| formula | space group | case | functional | remark | result |
|---|---|---|---|---|---|
| Bi4As2Se3 | P-3m1 | As 3d5/2 core level | HSE06 | - | binding energy below the valence band edge 39.61 eV |
| pyrochlore neodymium zirconate | - | - | r2SCAN | - | Nd root mean square displacement (1D RMSD) at 0 K 0.036 angstrom; Zr root mean square displacement (1D RMSD) at 0 K 0.033 angstrom; O root mean square displacement (1D RMSD) at 0 K 0.057 angstrom |
| ZnSnAsP | R3m | at 600 K | r2SCAN | - | median mean free path Λ of thermal energy carriers 120 nm; median group speed of heat-conducting phonon modes 2.3 km s⁻¹; median relaxation time τ of the heat carriers 47 ps |
| Y2Mo3O12 | P-421m | - | r2SCAN | signs depend on the cell's orientation | piezoelectric charge coefficient d14 5.4 pC/N; piezoelectric charge coefficient d36 0.1 pC/N |